DFT (r2SCAN) run on HfZrO4 (space group Pc), Al on Zr's site next to Mg on Hf's site, an ordered alloy (remark: the host may rearrange around Al_Zr–Mg_Hf(-1); Al_Zr–Mg_Hf can rearrange into a lower defect) finished: binding energy Eb (energy cost of separating the pair) for Al_Zr× + Mg_Hf′ ⇌ (Al_Zr-Mg_Hf)′ = 0.57 eV
hybrid DFT (HSE06) run on alpha-quartz SiO2, P–vacancy complex (P_Si–v_O) (remark: P_Si–v_O(+3) may not be converged) finished: binding energy Eb (energy cost of separating the pair) for Fermi energy at the valence band edge = -2.20 eV